1. (112̄0) ZrSiC₂ surface in R3m, 8.2 Å slab: PBE+rVV10L (remark: doubtful: it includes the strain energy of another functional's geometry) surface energy per unit area 1.48 J m⁻²
2. (112̄0) InAl₂N₂P surface in P3m1, 5.2 Å slab: PET-MAD-S 1.6 (machine-learned potential) surface energy per unit area 1.10 J m⁻²
3. (112̄0) ordered CdS₀.₅Se₀.₅ surface in P3m1, 8.6 Å slab: PBE surface energy per unit area 0.25 J m⁻²
4. (1 1 0) B2 HfRu surface in Pm3̄m, 11.5 Å slab: PBE surface energy per unit area 2.31 J m⁻²
5. NbC (columbium carbide) in P6₃/mmc, (101̄0) surface plane, 10.8 Å slab: PET-MAD-S 1.6 (machine-learned potential) surface energy per unit area 2.79 J m⁻² [measured: NbC (Fm-3m): mean surface energy 2.35 J/m²]
6. (1 1 0) CoCuAl surface in I4mm, 10.0 Å slab: r²SCAN (remark: doubtful: it includes the strain energy of another functional's geometry) surface energy per unit area 2.02 J m⁻²
7. (1 1 0) fcc caesium surface, 8.1 Å slab: MACE-MPA-0 (machine-learned potential) surface energy per unit area 0.00 J m⁻²
8. (1 1 0) TiMoSi₄ surface in F222, 6.1 Å slab: MACE-MPA-0 (machine-learned potential) surface energy per unit area 2.35 J m⁻²
9. (1 1 0) AgAl₃ surface in P2/c, 14.3 Å slab: r²SCAN surface energy per unit area 0.98 J m⁻²
10. FeB₄ (iron tetraboride) in Pnnm, (0 1 0) surface plane, 10.5 Å slab: LDA (remark: doubtful) surface energy per unit area 4.06 J m⁻²
11. NbP (niobium monophosphide) in I4₁md, (1 1 0) surface plane, 3.5 Å slab: PBE surface energy per unit area 2.09 J m⁻²
12. (0 1 0) Hg₂ZnTe₃ surface in Imm2, 13.8 Å slab: PBE surface energy per unit area 0.11 J m⁻²
13. (1 0 0) Ru₂NiAl₃ surface in Cmmm, 4.1 Å slab: PBE (remark: doubtful: it includes the strain energy of another functional's geometry) surface energy per unit area 2.27 J m⁻²
14. HfO2 in P42/nmc, (100) surface, 7.0 Å film: LDA surface energy per unit area 1.44 J m⁻²
15. LiCrRu2 in Fm-3m, (110) surface, 10.3 Å film: r²SCAN (remark: doubtful: it includes the strain energy of another functional's geometry) surface energy per unit area 2.33 J m⁻²
16. (1 1 1) AuCu3-type YIn₃ surface in Pm3̄m, 10.5 Å slab: PBE (remark: doubtful: it includes the strain energy of another functional's geometry) surface energy per unit area 0.61 J m⁻²
17. ZrSi₂ (zirconium disilicide) in Cmcm, (0 0 1) surface plane, 11.0 Å slab: PBE+rVV10L (remark: doubtful: it includes the strain energy of another functional's geometry) surface energy per unit area 1.72 J m⁻²
18. (1 0 0) tetragonal zirconium(IV) oxide surface, 3.6 Å slab: PBE (remark: doubtful: it includes the strain energy of another functional's geometry) surface energy per unit area 0.83 J m⁻² [measured: ZrO2 (tetragonal, P42/nmc): mean surface energy 0.9 J/m² (powder, nanostructure, surface enthalpy, nanocrystalline, area from XRD crystallite size, oxide melt solution calorimetry)]
19. (0 1 0) TiPtSi surface in Pnma, 3.8 Å slab: PBE surface energy per unit area 2.07 J m⁻²
20. (112̄0) WC-type niobium(III) nitride surface, 5.9 Å slab: PBEsol surface energy per unit area 3.17 J m⁻²
21. gamma-TiCu in P4/nmm, (001) surface, 5.8 Å film: PET-OMAD-S (machine-learned potential) surface energy per unit area 2.60 J m⁻²
22. (0 0 1) rock-salt titanium(III) nitride surface in Fm3̄m, 6.3 Å slab: PBE (remark: doubtful: it includes the strain energy of another functional's geometry) surface energy per unit area 1.15 J m⁻²
23. (1 0 0) SnSi₂CGe₂ surface in Imm2, 3.8 Å slab: WC (remark: doubtful: it includes the strain energy of another functional's geometry) surface energy per unit area 0.92 J m⁻²
24. (112̄0) AlB₂P₃ surface in P3m1, 5.1 Å slab: r²SCAN (remark: doubtful: it includes the strain energy of another functional's geometry) surface energy per unit area 1.18 J m⁻²